CdSnO3 [R32], +3% biaxial strain in the (11-20) plane, other dimensions held by PBE (remark: doubtful: the gap is so narrow that the bands may be inverted) -> orientationally averaged effective hole mass (harmonic average) 1.494 m0
Hf3VCN3 [Amm2], +4.5% shear strain between [010] and [001] by PBE+rVV10L -> net magnetic moment μ 0.1 μ_B/atom
In3Ga2Sb5 [R3m] by PBE (remark: doubtful: it includes the strain energy of another functional's geometry) -> formation energy per atom -0.1 eV per atom
α-gallium mononitride by B3LYP -> calculated minimum direct band gap 3.371 eV; vs lab value: band gap 3.39 eV (wurtzite, 298 K)
CdTiPAs [R3m], +2% biaxial strain in the (0001) plane by LDA -> min. optical phonon freq. at Γ (imag. as negative) 49.79 cm^-1
tungsten(IV) telluride, 2D sheet by rev-vdW-DF2 -> ionization potential (IP) 4.7 eV
MgInAlO4 [Imma], -2.25% biaxial strain in the (001) plane by r²SCAN -> orientationally averaged effective hole mass (harmonic average) 1.535 m0, E_strained − E_unstrained 8.585 meV/atom, average in-plane stress (tensile positive) -5.497 GPa
barium tungsten oxide [Cmcm] by r²SCAN -> calculated band gap Eg 2.5 eV
nickel monosilicide [Pmmn] by BLYP -> density of states N(E) averaged over approximately EF ± 0.2 eV 0.273 states/eV per atom, avg. Fermi velocity vF 6.013 10⁵ m/s
Ti7NbN8 [C2/m], +1% uniaxial strain along [100] by PBEsol -> V/N 9 Å^3/atom
GeSi2O6 [C2], +2.4% uniaxial strain along [100] by MACE-MPA-0 (machine-learned potential) -> E_strained − E_unstrained 1.716 meV/atom, axial stress under uniaxial loading (tensile positive) 1.679 GPa
ω-titanium by MEAM (force field) -> min. optical phonon freq. at Γ (imag. as negative) 75.30 cm^-1
B6N5Sb [Amm2] by r²SCAN -> calculated band gap Eg 0.0 eV
AgBiO2 [R-3m] by r²SCAN+SOC -> V/N 15 Å^3/atom
Na2TaBiO6 [P4/mmm], -2% uniaxial strain along [100] by PBE -> E_strained − E_unstrained 5.884 meV/atom, axial stress under uniaxial loading (tensile positive) -7.007 GPa
PtPdS4, 2D sheet, +3% biaxial strain in its plane by rev-vdW-DF2 -> ionization potential (IP) 6.2 eV